Calculated properties

1. CCCHCC on Al/Co-terminated CoAl(110) with 3.3 preadsorbed I atoms/nm², 0.91 nm² cell: rev-vdW-DF2 (remark: this method missed its lab check on clean surfaces) ΔEf [CH4(g)/H2(g) reference] 7.81 eV, ΔE_ads relative to the clean surface (positive = weaker adsorption) 0.87 eV
2. wurtzite AlN (P63mc), Hf on Al's site next to a vacancy of Al, charge -1, spin 1/2, about C1 symmetry: PBEsol on HSE06 geometries total spin population on the Al atoms 0.03 electrons, total spin population on the Hf atoms 0.00 electrons, total spin population on the N atoms 0.97 electrons
3. monoclinic HfO2, N_O–Ta_Hf pair, charge -1, spin 1/2, on the O site with 4 Hf at a mean 2.20 Å, about C1 symmetry: PBEsol on HSE06 geometries total spin population on the Hf atoms 0.20 electrons, total spin population on the N atoms 0.03 electrons, total spin population on the O atoms 0.27 electrons, total spin population on the Ta atoms 0.50 electrons
4. Si(001) 2×1 surface with the first layer replaced by Ge, without co-adsorbates, reaction SiH2Cl* → SiH2* + Cl* (decomposition of an adsorbed fragment; the group's Cl moves to a surface Ge atom that is three or more bonds from its site, and its Si atom bonds to a surface Ge atom that is two bonds from its site) at the two atoms of one dimer (Ge-SiH2Cl and Ge-Cl), 2.36 nm² cell: rev-vdW-DF2//r2SCAN+rVV10 (remark: r2SCAN+rVV10 missed its lab check on barriers; the reference surface relaxed to a lower form) energy barrier 0.70 eV, ΔE‡_rev 0.25 eV
5. zircon (ZrSiO4), Cl_O–V_O pair, in the lowest form on its migration path: DD-r2SCAN (remark: not checked against measurements) defect relaxation volume in charge state +1 at EF = E_VBM 5.9 Å^3, V_rel (q = +1, EF = CBM) 10.2 Å^3
6. Mo (Im-3m), pair of substitutional tungsten (replacing molybdenum) and interstitial hydrogen atoms, 108-site supercell, 3.62 Å apart, sharing 1 host neighbour, H beside 4 Mo: RPBE on rescaled r2SCAN geometries (remark: not checked against measurements) Eb (positive if bound) -0.001 eV
7. wurtzite GaN (P6_3mc), Fe_Ga–H_i pair, net spin 5 μB at charge +1 and 4 μB at charge 0, in a metastable form at charge 0: HSE (remark: a lower electronic state was found; such energies were too low in their lab check) Eem^vert (e⁻ capture, initial q = +1) 0.74 eV, E_abs for electron photoemission to the conduction band from q = 0 (vertical) 2.40 eV, photon energy of vertical emission on hole capture at charge 0, if radiative 0.81 eV, vertical photoionization energy for hole emission from charge state +1 2.48 eV
8. a single Na adatom on monolayer 1T-PtS2: r2SCAN+rVV10 (remark: may depend on the cell and k-mesh) minimum adatom–S distance at the TS of the lowest-barrier hop 2.71 angstrom, height above the topmost atom of the clean surface at the saddle point of the lowest-barrier hop 2.05 angstrom, q_Bader at the saddle point of the easiest hop 0.90 e, abs(ms) of the adatom from Hirshfeld partitioning, saddle point of the lowest-barrier hop 0.01 μB
9. a 4-layer stack of WS2 in AbA BcB CbC BaB stacking, sites lettered from the bottom, anions in capitals: optB86b-vdW (remark: not checked against measurements; this method probably binds layers somewhat too strongly) Eb per interface 25.16 meV/Å^2
10. a-In–Ga–Zn–O with cation ratio In:Ga:Zn = 2:1:2, O atom (bonded to 1 In, 1 Ga and 2 Zn; 3.41 Å from the defect) at an O vacancy with one H 2.3 Å away (charge -1; as H on metal; the missing O was bonded to 2 In and 1 Zn; the metals nearest to the vacant site are In at 1.6 Å, In at 1.8 Å, Zn at 2.3 Å, Zn at 2.8 Å and Zn at 3.3 Å): LAK on r2SCAN geometries (remark: such values missed their lab check; a learned potential made the glass; metals trap two of the electrons, and in HSE06 such forms are almost never as stable as charge +1) ¹⁷O QCC (C_Q) -1.58 MHz
11. indium gallium zinc oxide InGaZnO4 (P2/m), N_O–Zn_Ga pair, with its cations ordered, on the O site with 1 Ga + 3 In neighbours at a mean 2.15 Å, net spin 1 μB at charge +3 and 2 μB at charge +2, in a metastable form at charge +2: DD-r2SCAN (remark: it has rearranged away from the named sites; an unsure charge correction; such barriers missed their lab check, and real ones can be far lower) classical barrier to hole trapping by the defect in charge state +2, from configuration-coordinate curves 1.15 eV
12. hafnium nitride HfN (Fm-3m), one He atom captured by the Hf monovacancy, He next to 6 N: r²SCAN (remark: rough, from a coarse k-mesh) defect relaxation volume -1.5 Å^3
13. hydrogenated amorphous silicon carbonitride (SiCN:H) with 21% H (modelled as Si46N32C26H28), one CH4 molecule, at one cell's bottleneck, in a ring of 10 Si, 6 C and 4 N atoms, centred 1.82 Å from the nearest atom of the undisturbed glass, closest contact H to H 1.73 Å, at the transition state: r2SCAN+rVV10 (remark: the glass is a bond-switching model; for the intact gas, which may also react with the glass) q_Bader(molecule) -0.01 e, internuclear distance of the longest bond in the molecule 1.091 angstrom, max. glass-atom displacement 0.40 angstrom, glass deformation energy E_def 0.41 eV
14. added Rh atom in a-Hf2Si2O5N2, charge +3, mean over cells' lowest sites: r²SCAN (remark: a learned potential made the glass; charge or spin leaves the guest in some cells) q_Bader(Rh) 0.80 e, net spin moment 1 μB
15. cobalt silicide CoSi2 (Fm-3m), randomly distributed substitutional Sb on Si sites, 12.1 per 100 lattice sites, or 18% of the Si sites, atoms at rest, averaged over directions: PBEsol + Kubo-Greenwood (remark: the extrapolation to zero broadening is over 20% unsure) residual electrical resistivity 18.0 micro-ohm cm, specific residual resistivity of the defects ρ0/c 1.5 μΩ cm per % of sites
16. added Zn atom in a-Ta39Al14N47, relaxed from the largest voids, mean over sites: r²SCAN (remark: this method missed its lab check; a learned potential made the glass; other atoms move most in some hops; the glass settled further at some sites; single hops understate the barrier to diffusion) minimum migration energy for one hop 1.16 eV, E_sol at the saddle point of the easiest hop, referenced to bulk Zn 2.99 eV
17. gaseous MnCp(C2H4)(CO)2, name: dicarbonyl(cyclopentadienyl)(ethylene)manganese: binary-encounter-Bethe (BEB) theory on Hartree-Fock orbitals with an ωB97M-V threshold (remark: not checked against measurements) total ionization cross section at an incident electron energy of 50 eV 21.6 Å², total ionization cross section at an incident electron energy of 70 eV 23.6 Å², total ionization cross section at an incident electron energy of 100 eV 23.8 Å², total ionization cross section at an incident electron energy of 200 eV 19.8 Å², total ionization cross section at an incident electron energy of 500 eV 12.2 Å², total ionization cross section at an incident electron energy of 1000 eV 7.53 Å²
18. vanadium silicide VSi2 (P6_222), diffusion of interstitial helium, at the highest saddle for diffusion in three dimensions, He next to 1 V and 2 Si: r²SCAN He Bader charge -0.20 e, QTAIM atomic basin volume of He 3.7 Å^3
19. La2O3 (0001) (hexagonal, hydroxylated, 10.0 OH/nm²), reaction O-H* + O-TiCl3* → (O)2TiCl2* + HCl (later ligand exchange; following O-H* + TiCl4 → O-TiCl3* + HCl; the grafted Ti is bonded to one O and two OH of the surface), 1.20 nm² cell: RPBE//r2SCAN+rVV10 (remark: r2SCAN+rVV10 missed its lab check on barriers; no saddle was found) energy barrier 0.64 eV
20. zinc-blende GaAs (F-43m), Ga on As's site next to a vacancy of As, net spin 1 μB at charge 0 and 0 μB at charge -1, in a metastable form at charge -1: HISS + one-dimensional multiphonon theory with HSE06 coupling (remark: from an extrapolated curve; other routes probably dominate; such values missed their lab check badly, and real capture can be far faster) hole trapping cross-section at 300 K, direct multiphonon mechanism, trap charge -1 before capture 1.7e-16 cm²
21. zinc-blende AlAs (F-43m), interstitial Ni, neutral: HSE06 (partly with r2SCAN force constants) + T-matrix (remark: not checked against measurements; rough, as an atom is too loosely held to be harmonic) lowest frequency of resonant phonon scattering, identified from phase shifts, sharp or broad 1.8 THz
22. bare amorphous Al2O3 substrate, O atom (bonded to H and C, and to Al of the surface) of intact adsorbed EtOH, coverage 0.90 per nm²: r2SCAN+rVV10 (remark: one small patch, and a learned potential made the glass; at best metastable, as a reacted form is lower) O-H bond distance 0.97 angstrom, O-C bond distance 1.46 angstrom, adsorbate–surface O–Al bond length 1.91 angstrom, vertical position with respect to the top non-H surface atom prior to adsorption 1.5 angstrom
23. Pca21 ZrO2 with Se replacing 6.25% of the anions, stress-free, Zr32O60Se4 cell: LDA (remark: not checked against measurements) computed band-gap energy (counting any defect levels) 2.01 eV
24. H2 adsorbed on the Al/Ru termination of RuAl(110): rev-vdW-DF2 zero-point energy change on adsorption (ΔZPE) 0.08 eV, net atoms-in-molecules (AIM) charge of the adsorbate -0.08 e, adsorbate-induced work function change, one adsorbate per 1.01 nm² -0.12 eV, ω_max of the adsorbate (harmonic) 2181 cm-1
25. anatase (TiO2), Cr_Ti, charge 0, spin 1, about C2v symmetry, nucleus: O with 2 Ti at 1.90 to 1.96 Å and 1 Cr at 1.95 Å, 1.95 Å from the atom with the most spin, mean of 2 alike: r2SCAN on HSE06 geometries (remark: in a test radical the isotropic part was over 25% off the all-electron value) Fermi contact hyperfine coupling a_iso of ¹⁷O -0.82 MHz, ¹⁷O anisotropic hfi parameter (A∥ − a)/2 1.21 MHz
26. reaction NiCp(NO)* → Ni(cyclo[CCHCHCHCH])(NO)* + H* on Si-terminated NiSi2(111) precovered with 2.6 N(CH3)2 per nm², 1.15 nm² cell: RPBE//rev-vdW-DF2 (remark: the barrier may be too low, as DFT didn't follow the whole path) transition-state energy referenced to the vapor-phase reactant 2.47 eV
27. hafnium zirconium oxide HfZrO4 (Pc), Al_Hf–Si_Hf pair, polar orthorhombic phase, Hf and Zr in alternate (001) planes, charge 0, spin 1/2, about C1 symmetry, nucleus: Al with 6 O at 1.83 to 2.08 Å, part of the defect, 1.83 Å from the atom with the most spin: DD-PBE0 on HSE06 geometries (remark: a lower, rearranged state exists; the isotropic part lacks core polarization) ²⁷Al isotropic hyperfine coupling constant -28.8 MHz, b(²⁷Al) = (A∥ − A_iso)/2 1.40 MHz
28. atomic H adsorbed on Si-terminated NbSi2(10-12) precovered with 7.8 F per nm², 1.53 nm² cell: r2SCAN+rVV10//rev-vdW-DF2 (remark: the same calculation in rev-vdW-DF2 missed its lab check on clean surfaces; the surface itself rearranges; the layer has a lower arrangement that the search missed) energy of formation from H2(g) -0.22 eV, ΔE_ads relative to the clean surface (positive = weaker adsorption) 0.33 eV
29. scission of the Si–N bond of Si(NH2)2–NH in the SiNx ring cluster Si(NH2)2NH(SiH2NH)3 by HF accompanied by H3O⁺ in aqueous solution, 3 further explicit waters, etchant at 1 mol/L, its parts already together, associative path: ωB97M-V/C-PCM//B3LYP-D4 (remark: this method missed its lab check) relative Gibbs energy of the pre-reactive complex (25 °C, separated reactants as zero) -34.3 kJ/mol, activation free energy from the separated reactants to the first transition state (Si–O bond formation) at 25 °C -20.8 kJ/mol, Gibbs free energy of the first intermediate (adduct) relative to the separated reactants at 25 °C -40.1 kJ/mol, Gibbs free energy of TS2 (2 H transfers) relative to the separated reactants at 25 °C -40.9 kJ/mol, ΔG of the second intermediate vs. separated reactants (adduct, 25 °C) -76.4 kJ/mol, free energy at 25 °C of the third activated complex (3 hydrogen transfers) with the separated reactants taken as zero -35.0 kJ/mol
30. a single Ta adatom at an A step (with a square microfacet) of Ir(111): transition-state theory on RPBE with r2SCAN+rVV10's prefactor (remark: the same calculation in r2SCAN+rVV10 missed its lab check on barriers; the prefactor is assumed, and may be tenfold off) step-edge exchange rate per path for adatom descent at 25 °C 220 s⁻¹, step-edge exchange rate per path for adatom descent at 100 °C 23000 s⁻¹, step-edge exchange rate per path for adatom descent at 250 °C 4.7e+06 s⁻¹, step-edge exchange rate per path for adatom descent at 400 °C 9e+07 s⁻¹
31. adsorbate-free Co(0001), reaction SiH4 → SiH3* + H* (dissociative adsorption), 0.84 nm² cell: r2SCAN+rVV10 change in zero-point energy on adsorption, before reaction -0.05 eV, ZPE(product) − ZPE(separated reactants) -0.03 eV
32. amorphous In-Ga-Zn oxide (In:Ga:Zn = 4:1:1), In atom (bonded to 6 O; to 5 O without the defect; 3.00 Å from the defect) at an O vacancy (charge +2; the missing O was bonded to 3 In; nearest metals In at 2.3 Å, In at 2.5 Å, In at 2.8 Å, In at 3.0 Å and In at 3.1 Å): HSE06 on r2SCAN geometries (remark: such values missed their lab check, which had only other elements; a learned potential made the glass) indium-115 quadrupolar coupling C_Q 318 MHz